DFT results

Task: estimate the r2SCAN+rVV10//rev-vdW-DF2 result for Rh(211): cyclo[CCH<sub>2</sub>CH<sub>2</sub>CH(O)CHCH<sub>2</sub>CH<sub>2</sub>CH]* → cyclo[CCH(O)CH<sub>2</sub>CH<sub>2</sub>CCHCH<sub>2</sub>CH<sub>2</sub>]* + H* (remark: the same calculation in rev-vdW-DF2 missed its lab check; the slab's lower magnetic state isn't used).
Answer: transition-state energy relative to the adsorbed reactant 0.20 eV

Q: What does RPBE//rev-vdW-DF2 give for the elementary step SiH<sub>2</sub>F<sub>2</sub>* + * → SiHF<sub>2</sub>* + H* on Mo(110) (remark: it probably has a faster way to split)?
A: The transition-state energy relative to the adsorbed reactant is 0.04 eV and the transition-state energy relative to the gas-phase reactant is -1.39 eV.

Q: What does RPBE//rev-vdW-DF2 give for the reaction RuH(PF3)2* → Ru(PF3)2* + H* on Ru(0001) (remark: a bond is so stretched that an adsorbate may be little more than its pieces; a ligand is bound by another atom than usual)?
A: The transition-state energy relative to the adsorbed reactant is 0.13 eV.